Calculated properties

GeH2SiTb2 [Amm2] | r2SCAN | ρph(300 K) along the best-conducting direction (r2SCAN): 15.46 μΩ·cm | resistivity ratio of the least conductive to the most conductive direction at the r2SCAN level: 2.21 | phonon-limited resistivity at 77 K from the Ziman formula (r2SCAN): 3.49 μΩ·cm | r2SCAN relative temperature coefficient of the electron-phonon resistivity, d(ln ρ)/dT, at room temperature: 0.414 % per K | Drude relaxation time at room temperature (r2SCAN): 18.2 fs | plasma energy ħω_p (r2SCAN): 3.40 eV
C7Nb10 [C2/m] | r2SCAN | ρph(300 K) along the best-conducting direction (r2SCAN): 59.30 μΩ·cm
B5BeNbZr2 [P3m1] | r2SCAN | ρph(300 K) along the best-conducting direction (r2SCAN): 7.97 μΩ·cm | resistivity ratio of the least conductive to the most conductive direction at the r2SCAN level: 1.47 | phonon-limited resistivity at 77 K from the Ziman formula (r2SCAN): 0.45 μΩ·cm | r2SCAN relative temperature coefficient of the electron-phonon resistivity, d(ln ρ)/dT, at room temperature: 0.512 % per K | Drude relaxation time at room temperature (r2SCAN): 46.9 fs | plasma energy ħω_p (r2SCAN): 3.42 eV
Au6Ba12Pd [R-3] | r2SCAN | ρph(300 K) along the best-conducting direction (r2SCAN): 150.59 μΩ·cm
CuPdTe2 [P-3m1] | r2SCAN | ρph(300 K) along the best-conducting direction (r2SCAN): 17.62 μΩ·cm | resistivity ratio of the least conductive to the most conductive direction at the r2SCAN level: 1.06 | phonon-limited resistivity at 77 K from the Ziman formula (r2SCAN): 3.85 μΩ·cm | r2SCAN relative temperature coefficient of the electron-phonon resistivity, d(ln ρ)/dT, at room temperature: 0.343 % per K | Drude relaxation time at room temperature (r2SCAN): 6.2 fs | plasma energy ħω_p (r2SCAN): 6.54 eV
SmPd4Au5 [P4/m] | r2SCAN | ρph(300 K) along the best-conducting direction (r2SCAN): 11.22 μΩ·cm | resistivity ratio of the least conductive to the most conductive direction at the r2SCAN level: 1.53 | phonon-limited resistivity at 77 K from the Ziman formula (r2SCAN): 3.00 μΩ·cm | r2SCAN relative temperature coefficient of the electron-phonon resistivity, d(ln ρ)/dT, at room temperature: 0.345 % per K | Drude relaxation time at room temperature (r2SCAN): 24.4 fs | plasma energy ħω_p (r2SCAN): 3.71 eV
B2Nb [I41/amd] | r2SCAN | ρph(300 K) along the best-conducting direction (r2SCAN): 9.17 μΩ·cm | resistivity ratio of the least conductive to the most conductive direction at the r2SCAN level: 1.09 | phonon-limited resistivity at 77 K from the Ziman formula (r2SCAN): 0.73 μΩ·cm | r2SCAN relative temperature coefficient of the electron-phonon resistivity, d(ln ρ)/dT, at room temperature: 0.458 % per K | Drude relaxation time at room temperature (r2SCAN): 7.6 fs | plasma energy ħω_p (r2SCAN): 8.24 eV